Calculated properties

the (1 0 0) ZrIrCu surface (#63) (4.2 Å thin film) was studied in PBEsol, where its surface energy equals 2.20 J/m2. A freestanding sheet of antimony phosphide (#2) (4L) was studied in rVV10 (remark: doubtful), where its WF equals 4.58 eV.